La6N4TeS (C2/m, #12) / MACE-MPA-0 (machine-learned potential) / Hill shear modulus: 40.55 GPa / Hill Young's modulus EH: 105.2 GPa / polycrystalline Poisson's ratio ν (Hill average): 0.297 / longitudinal sound speed in the polycrystalline material: 4.606 km/s / vt (polycrystal): 2.473 km/s / elastic-constant Debye temperature TD: 293.9 K